r2SCAN predicts that a neutral P self-interstitial (P_{i}) in Al3PAs2 in Imm2 (54-atom cell) has a maximum host-atom displacement of 0.684 Å. PBEsol gives neutral H at an interstitial site (H_{i}) in Ge in P-3m1 (36-atom cell) a maximum host-atom displacement of 0.454 Å.